Calculations on P in place of one Si atom in the top plane of the Si-terminated IrSi(011) surface (axes b < a < c) with rev-vdW-DF2 (remark: this method missed its lab check on pure metals) yield a substitution energy of P for Si (P referenced to gas-phase PH3 minus 3/2 H2, Si to solid Si) of -0.38 eV and an impurity segregation energy, E(this site) − E(same site type 4.5 Å deep) of -0.40 eV.
Calculations on one P atom filling a single Si vacancy 3.3 Å beneath the Ni/Si-terminated (010) facet of NiSi (axes b < a < c) with rev-vdW-DF2 (remark: this method missed its lab check on pure metals) yield a substitution energy of P for Si (P referenced to gas-phase PH3 minus 3/2 H2, Si to solid Si) of -0.16 eV and an impurity segregation energy, E(this site) − E(same site type 5.0 Å deep) of 0.02 eV.
Calculations on Cl_Ta in Ta(110) (site depth 2.2 Å) (Cl relaxes off the site) with rev-vdW-DF2 (remark: this method missed its lab check on pure metals) yield a Cl-for-Ta substitutional energy with μ(Cl) = E(HCl, gas) − ½E(H2, gas) and μ(Ta) = E(solid Ta) per atom of 2.49 eV and an impurity segregation energy, E(this site) − E(same site type 4.6 Å deep) of 0.32 eV.
Calculations on C in place of one Ir atom in the top plane of the Ir(111) surface (C relaxes off the site) with rev-vdW-DF2 (remark: this method missed its lab check on pure metals; metastable, as the impurity lies lower away from the site) yield a ΔE for host + CH4(g) → host with C in place of one Ir + 2 H2(g) + Ir(s) of 3.77 eV and an impurity segregation energy, E(this site) − E(same site type 4.4 Å deep) of -0.80 eV.
With rev-vdW-DF2, we obtain for Sn substituting for one Al atom in the first atomic layer of Al-terminated γ-TiAl(110) (indices of the four-atom cell) (remark: this method missed its lab check on pure metals) an E_sub (Sn replacing Al, solid α-Sn and solid Al references) of -0.47 eV and an impurity segregation energy, E(this site) − E(same site type 5.5 Å deep) of -0.72 eV.
With RPBE on rescaled rev-vdW-DF2 geometries, we obtain for I in place of one Al atom 5.3 Å below the Al-terminated Al3Ta(110) surface (remark: the same calculation in rev-vdW-DF2 missed its lab check on pure metals) an I-for-Al substitutional energy with μ(I) = E(HI, gas) − ½E(H2, gas) and μ(Al) = E(solid Al) per atom of 4.59 eV.
Calculations on O substituting for one Ni atom at a depth of 1.4 Å in Al-terminated NiAl(100) (O relaxes off the site) with rev-vdW-DF2 (remark: this method missed its lab check on pure metals; the clean slab may be magnetic) yield a substitution energy with O referenced to gas-phase H2O minus H2 and Ni to ferromagnetic bulk Ni of -1.14 eV.
With BEEF-vdW on rescaled rev-vdW-DF2 geometries, we obtain for Ru-substituted TaSi2(10-12) (Si-terminated, one Si → Ru, site depth 1.9 Å) (remark: the same calculation in rev-vdW-DF2 missed its lab check on pure metals) a substitution energy of Ru for Si relative to bulk Ru and bulk Si of 1.11 eV and an impurity segregation energy, E(this site) − E(same site type 4.2 Å deep) of -0.52 eV.
With r²SCAN+rVV10 on rescaled rev-vdW-DF2 geometries, we obtain for B in place of one Co atom 3.8 Å below the Co/Si-terminated CoSi2(110) surface (remark: the same calculation in rev-vdW-DF2 missed its lab check on pure metals) a ΔE for host + BH3(g) → host with B replacing one Co + 3/2 H2(g) + Co(s, ferromagnetic) of 0.49 eV.
With r²SCAN+rVV10 on rescaled rev-vdW-DF2 geometries, we obtain for Ge-doped ferromagnetic Ni(111) (one Ni site substituted, 4.0 Å below the surface) (remark: the same calculation in rev-vdW-DF2 missed its lab check on pure metals) a formation energy of substitutional Ge on the Ni site, referenced to solid Ge and ferromagnetic solid Ni of -0.80 eV.
With r²SCAN+rVV10 on rescaled rev-vdW-DF2 geometries, we obtain for Hf in place of one Cu atom 3.7 Å below the Cu(110) surface (remark: the same calculation in rev-vdW-DF2 missed its lab check on pure metals) a substitution energy of Hf for Cu relative to bulk Hf and bulk Cu of 0.46 eV.
Calculations on Cl in place of one Si atom 2.5 Å below the Si-terminated tetragonal MoSi2(112) surface with r²SCAN+rVV10 on rescaled rev-vdW-DF2 geometries (remark: the same calculation in rev-vdW-DF2 missed its lab check on pure metals; metastable, as a structure with a displaced host atom lies lower) yield a Cl-for-Si substitutional energy with μ(Cl) = E(HCl, gas) − ½E(H2, gas) and μ(Si) = E(solid Si) per atom of 3.87 eV and an impurity segregation energy, E(this site) − E(same site type 4.4 Å deep) of -0.16 eV.